Within DFT-PBEsol, the band of the twist of CH2 bonded to two C (one mode per cell) at the reacting site after the step O-H* + O-Si(nPr)Cl2* → (O)2Si(nPr)Cl* + HCl (earlier: Si(nPr)Cl3 binds at O-H and loses Cl as HCl) on amorphous SiO2 with 4.1 OH/nm² (cell area 1.5 nm²) (remark: not checked against measurements; one small patch, and a learned potential made the glass; the product may have lower forms; rough, from few k-points) is found to have an I_IR per cell (in-plane, x + y) of 0.5 km/mol.